Calculations on SrRu$_{4}$P$_{3}$ in P4/mmm, tetragonal with r²SCAN yield a Ru 4d PDOS per atom integrated over occupied states of 7.5, a mean energy of the filled ruthenium 4d states measured from the Fermi level of -2.66 eV, a P 3p PDOS per atom integrated over occupied states of 3.5 and a mean energy of the filled phosphorus 3p states measured from the Fermi level of -4.78 eV.
With r²SCAN, we obtain for Na2Cr2SnS6 in C2/m a calculated band gap of 2.03 eV.